Simulation summary

PBEsol+DMFT run on trigonal CrTiSi₂C₄ (P3m1) finished: largest screened d-shell local moment in the paramagnetic phase = 1.376 μB, max. d-shell μ_inst = 2.229 μB
PBEsol+DMFT run on ScTi2PdN (I4/mcm) finished: largest screened d-shell local moment in the paramagnetic phase = 0.161 μB, max. d-shell μ_inst = 1.587 μB, m*/m_band = 1.197
PBEsol+DMFT run on antiperovskite Fe₃PdN finished: largest screened d-shell local moment in the paramagnetic phase = 2.198 μB, max. d-shell μ_inst = 2.580 μB
PBEsol+DMFT run on trigonal HfTaNbC₃ (P3̄m1) finished: largest screened d-shell local moment in the paramagnetic phase = 0.045 μB, max. d-shell μ_inst = 1.653 μB, m*/m_band = 1.027